Calculated properties

When an O atom (neighbours Ga at 2.00 Å (which has 6 O), In at 2.14 Å (6 O), In at 2.19 Å (6 O), In at 2.25 Å (5 O)) in amorphous InGaZnO_x (In/Ga/Zn molar ratio 5/1/3) (defect-free, quenched sample 6, 1 eV broadening, energy scale calibrated to ZnO's measured peak) is calculated with LAK with a full core hole on r²SCAN geometries (remark: not checked against measurements; a learned potential made the glass), the absolute height of the 1st of 3 peaks in the oxygen K-edge absorption spectrum is 0.93 Mb, the maximum cross-section σ_max of O K-edge absorption peak 2 of 3 is 0.67 Mb and the σ_peak (O K-edge XAS, peak 3 of 3) is 0.81 Mb.
We ran r²SCAN on Co on the Al site at the CSL interface between Al-terminated θ-CuAl2(001) and TiN(001) (most stable site, one solute atom per 0.72 nm², matched at 1:4 surface cells, rotated by 0°, TiN strained by 0.3% and 0.3%) (remark: an idealized interface, with no sites tried inside the TiN) and found that its solute-to-nearest-N distance for the Co solute is 1.85 Å, its Co solute charge from Bader analysis is -1.08 e, its m_Hirshfeld of the Co solute is 0.00 μ_B and its cobalt solute atomic volume from Voronoi analysis is 12.4 Å3.
When In_Ge-S_Ge in diamond-cubic Ge (at the measured lattice, charge 0, spin 1/2, about C3v symmetry, nucleus: S with 3 Ge at 2.47 to 2.48 Å and 1 In at 2.65 Å, part of the defect, 2.47 Å from the atom with the most spin) is calculated with HSE06 (remark: the cell is far too small for this state; sensitive to the k-mesh; the isotropic part lacks core polarization), the ³³S principal hyperfine coupling constant of smallest magnitude is 267 MHz, the intermediate-magnitude principal value of the ³³S hyperfine tensor is 267 MHz and the largest-magnitude principal component of A(³³S) is 281 MHz.
When Ir(CH2CHCH2)(CO)3* → Ir(CO)3* + CH2CHCH2* on Ir(100) is calculated with harmonic transition-state theory on optB88-vdW//rev-vdW-DF2 (remark: the same calculation in rev-vdW-DF2 missed its lab check on barriers; it probably has a faster way to split), the log₁₀ of the forward rate constant k_f (s⁻¹) at 200 °C is 9.2, the log₁₀ of the forward rate constant k_f (s⁻¹) at 300 °C is 10.0, the log₁₀ of the forward rate constant k_f (s⁻¹) at 400 °C is 10.5, the log10 of the reverse rate constant in s⁻¹ at 300 °C, per site at unit coverages is 5.0 and the common logarithm of the reaction probability per molecule striking the surface from the gas at 300 °C is 0.0.
When an O atom (bonded to 1 Ga and 2 Zn; to 1 In, 1 Ga and 2 Zn without the defect; 2.77 Å from the defect) at interstitial H (charge +1; as a hydroxyl; nearest metals Ga at 2.5 Å, Ga at 2.5 Å, In at 2.8 Å, In at 2.8 Å and Ga at 3.2 Å) in amorphous form of InGaZnO4 is calculated with HSE06 on r²SCAN geometries (remark: such values missed their lab check; a learned potential made the glass; includes a lasting rearrangement of the glass), the ¹⁷O C_Q is -3.87 MHz.
When the band of the N-H stretch of NH bonded to two Si (one mode per cell) at the reacting site after the step N-H* + B2H6 → N-B2H5* + H2 on β-Si3N4(0001) with 6.0 NH2 and 6.0 NH per nm² (1.5 nm² cell) is calculated with rev-vdW-DF2 (remark: such values missed their lab check in r2SCAN+rVV10; the product may have lower forms), the ω_harm is 3407 cm^-1.
We ran r²SCAN on a Si dangling bond (backed by two Si and one Ge) with added F near the interface of HfO2/SiO2 on Si0.5Ge0.5(001) strained to Si (0.6 Å into the Si0.5Ge0.5 from interface 4, the lower (001) face of Si0.5Ge0.5 against SiO2) (remark: one site in one model; the site was built around H, so may be tight; a lower structure may be missing; not checked against measurements) and found that its fluorine binding energy (positive when bound, relative to the free atom) for a charge-conserving reaction at q = 0 is 5.51 eV, its F BE w.r.t. isolated atom (Fermi level at Si0.5Ge0.5 VB maximum, positive = bound) is 5.51 eV, its BE w.r.t. free F atom (positive = bound, midgap E_F in Si0.5Ge0.5) is 5.39 eV and its energy released on binding a free F atom with the Fermi level at the bottom of the Si0.5Ge0.5 conduction band is 5.18 eV.
We ran r²SCAN on TiB2 [P6/mmm, #191] (AlB2-type structure, in tension along [0001], other stresses relaxed) and found that its ε_trans along [2-1-10] at ε_axial = +1% is -0.1 %, its ε_trans along [2-1-10] at ε_axial = +2.5% is -0.3 %, its ε_trans along [2-1-10] at ε_axial = +5% is -0.6 %, its ε_trans along [2-1-10] at ε_axial = +7.5% is -0.8 %, its ε_trans along [2-1-10] at ε_axial = +10% is -1.0 % and its ε_trans along [2-1-10] at ε_axial = +12.5% is -1.2 %.
We ran HSE06 on Hf0.5Zr0.5O2:Sr,Ta (3.12 and 6.25 cat%, respectively) in the monoclinic P21/c phase (stress-free, one quasi-random Zr15Hf14Ta2SrO64 cell) (remark: not checked against measurements) and found that its shortest pseudocubic lattice parameter is 5.144 Å, its intermediate pseudocubic lattice constant is 5.195 Å and its longest pseudocubic lattice parameter is 5.317 Å.
We ran binary-encounter-Bethe (BEB) theory on G0W0 levels//ωB97X-D3(BJ) on gaseous GaCl(OEt) (name: chloro(ethoxo)gallium) (remark: not checked against measurements) and found that its total electron impact ionisation cross-section at 70 eV is 13.9 Å², its total electron impact ionisation cross-section at 100 eV is 13.6 Å², its total electron impact ionisation cross-section at 200 eV is 11.1 Å², its total electron impact ionisation cross-section at 500 eV is 6.81 Å² and its total electron impact ionisation cross-section at 1000 eV is 4.24 Å².
We ran r²SCAN-D4/SMD//B3LYP-D4 with no outer waters on the aqueous conversion of [V(C2H5NO2)(OH)(H2O)4]²⁺ (octahedral, triplet, ligand bound by 1 carboxyl O, protonated at amine N) to [V(C2H4NO2)(H2O)4]²⁺ (octahedral, triplet, ligand bound by 1 amine N and 1 carboxyl O) (balanced by liquid water; ligand, in any protonation state: glycinate) (remark: not checked against measurements) and found that its standard Gibbs free energy change at 25 °C is 23.4 kJ mol⁻¹.
When an O atom (bonded to 2 Ga and 1 Zn; 2.86 Å from the defect) at an O vacancy holding two H (charge +2; as one H on metal and a hydroxyl; the missing O was bonded to 2 Ga and 1 Zn; nearest metals Ga at 1.9 Å, Ga at 1.9 Å, Ga at 3.5 Å, Zn at 3.8 Å and Ga at 3.8 Å) in amorphous Ga-Zn oxide (Ga:Zn = 1:1) is calculated with LAK on r²SCAN geometries (remark: such values missed their lab check; a learned potential made the glass; includes a lasting rearrangement of the glass), the ¹⁷O C_Q is 5.41 MHz.
When the band of the Si-H stretch of SiH bonded to three Si (one mode per cell) at the reacting site after the step SiH3Cl(g) → SiH2Cl* + H* (at neighbouring atoms of two dimers in one row (bare Si and bare Ge)) on pristine Si(001)(2×1) (2.4 nm² cell) is calculated with r²SCAN+rVV10 (remark: the product may have lower forms), the mean internuclear distance r of the bonds taking part in the stretch is 1.493 Å and the k_∥ (Cartesian, interatomic, along the bond) is 16.0 eV/Å².
When a neutral S atom on Si's site in clean Si(001)-2x1 with its in-plane lattice constant changed by +3.0% (2.51 nm² cell) is calculated with HSE06-D3(BJ)//r²SCAN+rVV10 (remark: r2SCAN+rVV10 missed its lab check; a bare dimer is flat rather than buckled in some state; its electronic state is in doubt; on this stretched face a flat dimer may be lower; the dopant has lost some of that site's bonds; the reference's carrier lies at the surface, so it depends on that one's depth), the segregation energy to the first (top) atomic layer from the 9th (negative = energetically favored) is -2.90 eV, the segregation energy from the ninth to the third atomic layer (under a dimer row), negative if favourable is -1.19 eV, the E(layer 4, between dimer rows) − E(layer 9) is -0.16 eV and the segregation energy from layer 9 to layer 6, negative if favorable is -0.13 eV.
We ran ωB97M-V//r²SCAN+rVV10 on RuCp2 adsorbed on fluorinated bixbyite Y2O3(111), with 9.3 F per nm² (coverage 0.52 per nm², intact) (remark: not checked against measurements; one of several forms of this termination) and found that its adsorption energy (negative if bound) is -0.64 eV.
We ran harmonic transition-state theory on RPBE//rev-vdW-DF2 on dissociation of adsorbed cyclo[C(CH2)CCCHCH] into adsorbed cyclo[C(CH)CCCHCH] and adsorbed H on the Al-terminated D023 ZrAl3(110) slab and found that its log₁₀ of the forward rate constant k_f (s⁻¹) at 200 °C is -2.0, its log₁₀ of the forward rate constant k_f (s⁻¹) at 300 °C is 0.7, its log₁₀ of the forward rate constant k_f (s⁻¹) at 400 °C is 2.5 and its log10 of the reverse rate constant in s⁻¹ at 300 °C, per site at unit coverages is 2.5.